DFT results

Calculations on the aqueous oxidation of the Si-Si bond of SiH-Si at a corner of a ten-atom cage cut from silicon and capped with H, as on a (111) face (a cluster model of silicon) by H2O2 (3 further explicit waters, etchant at 1 mol/L, one-step oxidation) with PBE0-D3(BJ)/SMD//B3LYP-D4 (remark: this method missed its lab check) yield a Gibbs free energy of the reactant complex relative to the separated reactants at 25 °C of 28.3 kJ/mol, a Gibbs energy of the transition state relative to the separated reactants (2 Si-O bonds form, Si-Si breaks and O-O breaks, 25 °C) of 118.7 kJ/mol and a G_rel of the product complex (25 °C, reference: infinitely separated reactants) of -416.5 kJ/mol. Calculations on the wet-etch step in which aqueous NH₂OH, reacting through its O, breaks the Ti-O bond of Ti(OH)₃-OTi(OH)₃ (cluster model for TiO₂) (3 further explicit waters, etchant at 1 mol/L, direct path with no adduct) with PBE0-D3(BJ)/SMD//B3LYP-D4 (remark: this method missed its lab check; includes the metal's uptake of water; the metal may hold too few waters; forms with a further bridge, which can be much lower, were left out) yield a Gibbs free energy of the reactant complex relative to the separated reactants at 25 °C of -8.5 kJ/mol and a G_rel of the product complex (25 °C, reference: infinitely separated reactants) of 26.5 kJ/mol. With LC-ωPBE-D3(BJ)/SMD//B3LYP-D4, we obtain for the rupture of the Si–N linkage upon NH₂O⁻ attack on Si(NH₂)₃–NHSiH₃ (a molecular model of silicon nitride) in aqueous media (3 further explicit waters, etchant at 1 mol/L, associative path) (remark: this method missed its lab check) a Gibbs free energy of the reactant complex relative to the separated reactants at 25 °C of 16.6 kJ/mol, an activation free energy from the separated reactants to the first transition state (Si–O bond formation) at 25 °C of 49.1 kJ/mol, a free energy of intermediate 1 (adduct) at 25 °C with respect to the separated reactants of 30.4 kJ/mol, a ΔG of TS2 vs. separated reactants (H transfer, 25 °C) of 61.0 kJ/mol, a Gibbs free energy change from the separated reactants to the second intermediate, an adduct, at 25 °C of 62.9 kJ/mol and a G_rel of the product complex (25 °C, reference: infinitely separated reactants) of 4.0 kJ/mol. Calculations on H₃O⁺-mediated Si–N hydrolysis in the SiN_x cluster model Si(OH)₃-NH₂ in aqueous acid (4 further explicit waters, etchant at 1 mol/L, associative path) with PBE0-D3(BJ)/SMD//B3LYP-D4 (remark: this method missed its lab check) yield a Gibbs free energy of the reactant complex relative to the separated reactants at 25 °C of -21.0 kJ/mol, an activation free energy from the separated reactants to the first transition state (Si–O bond formation) at 25 °C of -1.7 kJ/mol, a free energy of intermediate 1 (adduct) at 25 °C with respect to the separated reactants of -21.0 kJ/mol, a Gibbs free energy change from the separated reactants to the second intermediate, an adduct, at 25 °C of -10.5 kJ/mol, a free energy of the third transition state (Si-N bond breaking) with respect to the isolated reactants at 25 °C of 4.0 kJ/mol and a G_rel of the product complex (25 °C, reference: infinitely separated reactants) of -79.7 kJ/mol.